DFT results

[PBEsol] SrPbCrReO6 (F-43m) (remark: doubtful: the cell and its end members may not have kept one structure): mixing energy relative to Sr2CrReO6 and Pb2CrReO6 in the Fm-3m structure = -1.003 meV per atom